Computed values

tetragonal Hf<sub>5</sub>ZrRh<sub>4</sub>Cu<sub>2</sub> (space group I4/mmm, no. 139)
functional: PET-MAD-S 1.6 (machine-learned potential)
volume: 17 Å3/atom

Bi4P2Se3 (space group P-3m1)
functional: DSH
computed smallest valence-to-conduction band gap at the same k-point: 0.509 eV